orthorhombic Ca2IrRhN2 [Pmmm, orthorhombic] / HSE03+SOC / volume: 16.4 Å³ per atom